Calculated properties

The reaction Ga-O + HF → Ga-F + H-O of one molecule with one Ga-O bond in InGaZnO4 in non-crystalline form (at one 1.84 Å bond picked for a low transition state, with the attacked Ga bonded to 4 O, and the leaving O to 3 Ga at angles of 114° and 152° to the bond) was studied in r²SCAN+rVV10 (remark: this method missed its lab check on reaction energies; a learned potential made the glass; other bonds change too; the search is unsure in glasses with a metal; the molecule falls apart with no barrier; the attacked bond doesn't fully break), where its free energy of reaction (each gas at 1 bar, 25 °C) equals -0.35 eV, its free energy of reaction (each gas at 1 bar, 400 °C) equals 0.22 eV and its free energy of reaction (each gas at 1 bar, 900 °C) equals 0.94 eV. Within HSE06 on r²SCAN+rVV10 geometries, an isolated slab with 6 metal-atom layers built from bulk antipolar Pbca Hf0.5Zr0.5O2 in the (100) orientation (indexed on a 10.0 × 5.2 × 5.1 Å cell, Hf and Zr in alternate planes, bare) (remark: not checked against measurements) is found to have a surface energy (mean of both faces) of 1.8 J/m2, an energy relative to the bulk monoclinic (P21/c) phase of 563.9 meV per cation, an energy of the crystal that it was cut from relative to the bulk monoclinic (P21/c) phase of 55.4 meV per cation and a magnitude of the difference between its faces' vacuum levels of 0.00 eV. Within r²SCAN+rVV10, the etch step (*N)2HfF2 + H2O(g) → (*N)HfF2(OH) + *NH (H2O breaking the Hf-N back bond; once the site has reacted with 1 HF; Hf in place of the reacting Si atom; the site also has a dative bond to *NH; the site also has a dative bond to *NH2) on (0001)-oriented β-Si3N4 covered by NH2 and NH species at respective areal densities of 6.0 and 6.0 per nm² (1.50 nm² cell) (remark: this method missed its lab check on barriers; a higher saddle may lie on the way) is found to have an activation barrier (from the adsorbed state) of 1.25 eV, a transition-state energy (relative to the separated reactants) of 0.57 eV and a reverse barrier of 1.58 eV. The reaction O-H* + Ti(OiPr)4 → O-Ti(OiPr)3* + iPrOH (first ligand exchange) on hydroxylated monoclinic HfO2(-111) with 2.3 terminal and 2.3 bridging OH/nm² (1.31 nm² cell) was studied in r²SCAN+rVV10, where its H-O distance at the transition state (a bond that the reaction forms) equals 1.13 Å, its Ti-O distance at the transition state (a bond that the reaction forms) equals 2.10 Å, its O-H distance at the transition state (a bond that the reaction breaks) equals 1.28 Å, its Ti-O distance at the transition state (a bond that the reaction breaks) equals 2.05 Å and its lower bound on the transition state's imaginary frequency equals 619 cm-1. Within r2SCAN meta-GGA, a suspended 1.33 nm diameter [111]-oriented nanowire of AlIr (Pm-3m, no. 221) (54 atoms per repeat, as Al27Ir27) (remark: this method missed its lab check on elements' work functions; magnetic here, unlike the bulk, perhaps spuriously) is found to have a work function of 5.01 eV. Within HSE06 on r²SCAN geometries, an O atom (bonded to 3 In; 3.02 Å from the defect) at interstitial H (charge -1; as H on metal; nearest metals Zn at 1.7 Å, In at 1.7 Å, Zn at 2.5 Å, In at 3.1 Å and In at 3.3 Å) in amorphous multicomponent oxide with In, Ga and Zn cations in a mole ratio of 5:1:3 (remark: such values missed their lab check; a learned potential made the glass; usually not the lowest form at this charge) is found to have a quadrupole coupling C_Q of ¹⁷O of 4.51 MHz. Within B2GP-PLYP-D3(BJ)//ωB97X-D3(BJ), the gas-phase dissociation InMe2(NiPr2) → InMe2 + NiPr2 (remark: not checked against measurements) is found to have a bond dissociation energy at 0 K of 2.73 eV. the surface obtained from bare rutile TiO2(110) by removing 2.6 O per nm² and incorporating 2 F for every O lost (1.15 nm² cell) was studied in rev-vdW-DF2//r²SCAN+rVV10 (remark: sensitive to the slab's thickness), where its shift of the vacuum level from the unmodified surface (against the potential deep in the slab) equals 0.85 eV. Within rev-vdW-DF2, Al(CH3)3 adsorbed on Mo(110) precovered with 10.7 F per nm² (1.12 nm² cell) (remark: the layer rearranges into a higher form than its reference, and a lower one may exist; the layer has a lower arrangement that the search missed) is found to have a work function change on adsorption of -0.30 eV and a highest harmonic wavenumber of the adsorbate of 3048 cm-1. Ti(NH)F2(a) → TiF2(a) + NH(a), TiN(100), N/Ti termination was studied in harmonic transition-state theory on r²SCAN+rVV10//rev-vdW-DF2 (remark: the same calculation in rev-vdW-DF2 missed its lab check on barriers; the barrier may be too low, as DFT didn't follow the whole path), where its log10 of the forward rate constant in s⁻¹ (200 °C) equals -13.9, its log10 of the forward rate constant in s⁻¹ (300 °C) equals -9.4, its log10 of the forward rate constant in s⁻¹ (400 °C) equals -6.2 and its log10 of the backward rate constant in s⁻¹ (300 °C, per site at unit coverages) equals 5.5. An O atom (bonded to 4 In; 2.72 Å from the defect) at an O vacancy (charge 0; the missing O was bonded to 4 In; nearest metals In at 1.6 Å, In at 1.8 Å, In at 2.4 Å, In at 2.5 Å and In at 3.7 Å) in amorphous In2O3 was studied in r2SCAN meta-GGA (remark: not checked against measurements; a learned potential made the glass; with the core hole its sign may differ), where its initial-state O 1s binding-energy shift (relative to its element's mean in the defect-free film) equals -0.11 eV and its initial-state O 1s binding-energy shift (relative to the same atom without the defect) equals 0.11 eV. Within harmonic transition-state theory on optB88-vdW//rev-vdW-DF2, Al(CH3CH(CH2)CH3)I* → AlI* + CH3CH(CH2)CH3* on the Al/Sc-terminated Al3Sc(111) surface (remark: the same calculation in rev-vdW-DF2 missed its lab check on barriers) is found to have a log10 of the forward rate constant in s⁻¹ (200 °C) of -0.3, a log10 of the forward rate constant in s⁻¹ (300 °C) of 1.9, a log10 of the forward rate constant in s⁻¹ (400 °C) of 3.5 and a log10 of the backward rate constant in s⁻¹ (300 °C, per site at unit coverages) of 6.5. HCOOH adsorbed on clean Cu(111) (0.88 nm² cell, gas at 10 Pa) was studied in transition-state theory on rev-vdW-DF2//r²SCAN+rVV10 (remark: this method missed its lab check on desorption), where its log10 of the equilibrium fractional coverage by the intact molecule, ignoring reactions (250 °C) equals -8.3. Within PBE0-D3(BJ)/SMD//B3LYP-D4, Si–Si bond oxidation in Si(OH)3-SiH3 (Si cluster model) by aqueous HO2⁻ (6 further explicit waters, etchant at 1 mol/L, multistep oxidation) (remark: this method missed its lab check; the change with temperature is unreliable) is found to have a log10 of the Eyring rate per bond in s⁻¹ (80 °C, 1 mol/L of etchant) of 6.7. Within LAK on r²SCAN geometries, an O atom (bonded to 3 Ga; 2.30 Å from the defect) at interstitial H (charge -1; as a hydroxyl; nearest metals Ga at 2.4 Å, In at 2.5 Å, Ga at 3.0 Å, In at 3.3 Å and Ga at 3.3 Å) in amorphous multicomponent oxide with In, Ga and Zn cations in a mole ratio of 1:2:1 (remark: such values missed their lab check; a learned potential made the glass; metals trap two of the electrons, and in HSE06 such forms are almost never as stable as charge +1; includes a lasting rearrangement of the glass) is found to have a quadrupole coupling C_Q of ¹⁷O of 5.69 MHz. the gas-phase EI fragmentation TiOF2 + e⁻ → [TiF2]⁺ + O + 2e⁻ was studied in ωB97M-V//ωB97X-D3(BJ) (remark: not checked against measurements; unsure, as CCSD(T) disagrees), where its thermochemical threshold energy at 0 K equals 14.35 eV.